{"formula": "trigonal Al3InN2As2", "sg": "P3m1", "xc": "PBE+D3(BJ)", "remark": "doubtful: it includes the strain energy of another functional's geometry", "ΔE_mix vs. P3m1 Al2NAs and P3m1 In2NAs [meV per atom]": -12.76}
{"formula": "L12 Cu3Au", "sg": "Pm-3m", "case": "(111) surface, 6.4 Å film", "xc": "DFT-r2SCAN", "remark": "doubtful: the k-mesh, or the interpolation on it, may be too coarse", "density of states within about 0.2 eV of the Fermi energy [states/eV per atom]": 0.477}
{"formula": "orthorhombic ordered Hf0.5Ti0.5O2", "sg": "Pmc21", "case": "(110) surface plane, 7.1 Å film", "xc": "PET-OMAD-S (machine-learned potential)", "γ_surf [J/m²]": 0.48}
{"formula": "monoclinic TiPdSi2", "sg": "P21/m", "case": "(010) surface plane, 3.5 Å film", "xc": "DFT-PBE", "density of states within about 0.2 eV of the Fermi energy [states/eV per atom]": 0.741}